## Ta₅Mo₃ (space group Pmm2)
optB88-vdW results
density of states within about 0.2 eV of the Fermi level: 0.805 states/eV per atom

## VW₂ (space group C2/m)
r2SCAN+rVV10 results
density of states within about 0.2 eV of the Fermi level: 0.498 states/eV per atom

## MgSn₂ (space group P6̄2m)
DFT-r2SCAN results
remark: doubtful
density of states within about 0.2 eV of the Fermi level: 0.440 states/eV per atom

## ordered W₀.₅Mo₀.₅Al (space group Pmmm)
revTPSS results
density of states within about 0.2 eV of the Fermi level: 0.616 states/eV per atom

## CoNi7 (space group Fm-3m)
TM results
density of states within about 0.2 eV of the Fermi level: 1.215 states/eV per atom
spin polarisation near the Fermi level: -76.58 %
largest spin moment on one atom: 1.720 μB

## Pt₅Pb₃ (space group Cmmm), at the lattice parameters of Rh₅Pb₃
DFT-PBEsol results
density of states within about 0.2 eV of the Fermi level: 0.640 states/eV per atom

## HfRh₂Ni (space group P4/mmm)
HSE12 results
density of states within about 0.2 eV of the Fermi level: 0.608 states/eV per atom
mean Fermi velocity: 4.691 10⁵ m/s

## Hf2TaAlC4 (space group Pmmm)
DFT (LDA) results
density of states within about 0.2 eV of the Fermi level: 0.127 states/eV per atom

## BeZnB (space group F-43m)
DFT-HSE06 results
density of states within about 0.2 eV of the Fermi level: 0.234 states/eV per atom
mean Fermi velocity: 11.39 10⁵ m/s

## Sc2AuGa3 (space group P3m1)
r2SCAN+SOC results
density of states within about 0.2 eV of the Fermi level: 0.224 states/eV per atom

## BaPdAlIn (space group R3m), at the lattice parameters of BaPdZnIn
r2SCAN+SOC results
density of states within about 0.2 eV of the Fermi level: 0.709 states/eV per atom
mean Fermi velocity: 3.998 10⁵ m/s

## Ir₅Ni (space group P4/mmm)
r2SCAN+SOC results
density of states within about 0.2 eV of the Fermi level: 0.943 states/eV per atom